First-principles data

formula; symmetry; theory; result
Zn₂AuPtLa; P4/nmm, #129; DFT (PBEsol); "mass per unit volume 11.35 g/cm3; mean nearest-neighbor separation 2.667 Å; lattice parameter a 4.166 Å; c-axis length 11.15 Å; mean distance between the Zn site and its first-shell neighbors 2.579 Å"
Sc₂GeSe; P3m1, #156; DFT (r2SCAN); "mass per unit volume 4.740 g/cm3; mean nearest-neighbor separation 2.729 Å; lattice parameter a 3.835 Å; c-axis length 13.29 Å; avg. NN distance at the Se site (6 neighbors) 2.787 Å"
Zr₃W₂C₅; R-3m, #166; DFT (r2SCAN); "mass per unit volume 9.791 g/cm3; mean nearest-neighbor separation 2.260 Å; lattice parameter a 3.241 Å; c-axis length 39.22 Å; avg. NN distance at the Zr site (6 neighbors) 2.329 Å"
TlTiBr₆; R-3, #148; DFT (r2SCAN); "mass per unit volume 4.957 g/cm3; mean nearest-neighbor separation 2.574 Å; lattice parameter a 6.772 Å; c-axis length 18.51 Å; avg. NN distance at the Tl site (6 neighbors) 3.002 Å"
HfTa2Si2C5; R3m; DFT (r2SCAN); "mass per unit volume 8.391 g/cm3; mean nearest-neighbor separation 1.974 Å; lattice parameter a 3.288 Å; c-axis length 41.63 Å; avg. NN distance at the Ta site (4 neighbors) 2.078 Å"
NiPtIr₂Si₄; Amm2, #38; DFT (r2SCAN); "mass per unit volume 11.75 g/cm3; mean nearest-neighbor separation 2.388 Å; lattice parameter a 3.565 Å; c-axis length 10.02 Å; avg. NN distance at the Ir site (11 neighbors) 2.687 Å"
CoFeCl₃I; P1, #1; DFT (PBEsol); "mass per unit volume 3.367 g/cm3; mean nearest-neighbor separation 2.283 Å; lattice parameter a 5.674 Å; cell length b 5.946 Å; c-axis length 6.387 Å; avg. NN distance at the Fe site (4 neighbors) 2.324 Å"
Ga₈PtCo; Cmmm, #65; DFT (r2SCAN); "mass per unit volume 7.631 g/cm3; mean nearest-neighbor separation 2.425 Å; lattice parameter a 5.684 Å; cell length b 10.99 Å; c-axis length 5.654 Å; avg. NN distance at the Ga site (2 neighbors) 2.483 Å"